Calculated properties

Formula & System & Functional & Remark & Net Hf growth per cycle (300 °C) [atoms/nm²] & Net Si growth per cycle (300 °C) [atoms/nm²] \\
\hline
thermal atomic layer deposition of HfSi on Si-terminated HfSi(210) (cell setting b < c < a) using Hf(N(CH3)2)4 followed by Si3H8 & doses: 10 Pa for 2 s then 100 Pa for 10 s, with 5 s purges & a mean-field microkinetic model on rev-vdW-DF2 (worse than guessing on published processes) & this model missed its lab check; growth from the precursor alone may be false; the model has no sink for the precursor's carbon, so any that stays limits growth; saturation is unsure, as dense layers rebuild the surface; no growth of HfSi, with solid C favoured; that may be false, as this functional puts deposition too far uphill; the precursor alone deposits more if its residues can form a compound; not yet steady & 0.00 & 0.0079 \\